Simulation summary

- Ba3Hf2O7 (I4/mmm), yttrium replacing barium (Y(Ba)) (9-fold site), 1 out of 6: LAK cell spin magnetic moment 1 Bohr magnetons, largest local spin magnetic moment μ_spin 0.242 Bohr magnetons
- 2H-TaS2 (P63/mmc), Hf substituting for Ta, 1 in 8: HISS (remark: doubtful: the cells may differ in a second way, such as a distortion that only some of them made, so their differences needn't come from the stated change) DOS within ~0.4 eV of E_F 0.348 states/eV per atom
- vanadium (V) (Im-3m), substitutional titanium atom (Ti(V)), 1 out of 32: DFT-r2SCAN energy of substitution 0.34 eV
- Pb4SSe2Te (P-1), neutral tellurium-on-sulfur antisite defect (Te(S)), 32-atom supercell, referenced to the pure elements: DFT-PBEsol formation energy 0.44 eV
- CaCu2Al2 (I4/mmm), (1 0 0) slab, t_film = 8.3 Å: DFT-HSE06 (remark: doubtful: it includes the strain energy of another functional's geometry) surface energy 1.05 J m-2
- ScMnFeB2 (I-4m2), chlorine replacing boron (Cl(B)), doped with 25% chlorine: DFT-PBEsol unit-cell parameter a 3.484 angstrom, lattice parameter c 9.135 angstrom, mean dopant–nearest-neighbour distance 2.170 angstrom, ΔV/V (per-atom volumes) 8.686 %
- Ti6Al2P (P-62m), neutral aluminum-on-titanium antisite defect (Al(Ti)) (14-fold site), 54-site supercell: mBEEF DOS within ~0.4 eV of E_F 0.831 states/eV per atom
- Fe3InPb2 (Cmmm): DFT-PBEsol v_L (polycrystal) 3.844 km/s, transverse sound velocity v_t of the polycrystalline aggregate 2.143 km/s, θ_D from the mean sound velocity 268.6 K